Computed values

| Compound | Space group | System | Method | Result |
|---|---|---|---|---|
| TiTc | Pm-3m | (100) surface | r²SCAN | specific surface energy 2.77 J/m^2 |
| NdIr2Si2 | P4/nmm | (103) surface | r²SCAN | WF 4.17 eV |